First-principles data

Within PBEsol, Rb2CuCrI6 (P-3m1) is found to have a net magnetic moment μ of 0.30 Bohr magnetons per atom.
Rb2LiCrI6 (P-3m1) (-2.25% (0001) biaxial strain) was studied in M06-2X, where its net magnetic moment μ equals 0.30 Bohr magnetons per atom.
Ti2Ir2CoCuAl2 (P-4m2) (↑↑↓) was studied in HSE06, where its net magnetic moment μ equals 0.05 Bohr magnetons per atom.
Ca2MnI6 (R-3) was studied in BEEF-vdW, where its net magnetic moment μ equals 0.56 Bohr magnetons per atom.
Within r²SCAN, MnCr2GeS6 (R3) (R3 order with 25% unlike pairs) is found to have a net magnetic moment μ of 1.05 Bohr magnetons per atom.
Co2Ag2CuRh (C2/m) was studied in HSE06, where its net magnetic moment μ equals 0.83 Bohr magnetons per atom.
Within HSE06, Ti2CuAl3 (P6_3/mmc) (sheared by +1.2% between the [11-20] and [0001] axes) is found to have a net magnetic moment μ of 0.31 Bohr magnetons per atom.
Within r²SCAN, Pr2Fe2O3Se2 (I4/mmm) (-3% (001) biaxial strain) is found to have a net magnetic moment μ of 1.33 Bohr magnetons per atom.
LaIrSbO6 (P312) was studied in r²SCAN, where its net magnetic moment μ equals 0.11 Bohr magnetons per atom.
Within PBEsol, Co6BSnPb (P4_2/mmc) is found to have a net magnetic moment μ of 0.28 Bohr magnetons per atom.
Within PBEsol, Ta2Co3Ag2 (R3m) is found to have a net magnetic moment μ of 0.40 Bohr magnetons per atom.
Fe3Al4 (I4/mmm) was studied in SOGGA, where its net magnetic moment μ equals 0.45 Bohr magnetons per atom.
Within PBEsol, WCrSi4C6 (P3m1) is found to have a net magnetic moment μ of 0.16 Bohr magnetons per atom.
Within PBEsol, H4FeO2Br2 (C2/m) (spins up-down-up-down) is found to have a net magnetic moment μ of 0.00 Bohr magnetons per atom.
Within r²SCAN, Eu2H3Br (P-3m1) is found to have a net magnetic moment μ of 2.33 Bohr magnetons per atom.
Within HSEsol, Fe3Co6Ni2Pd4 (P1) is found to have a net magnetic moment μ of 1.64 Bohr magnetons per atom.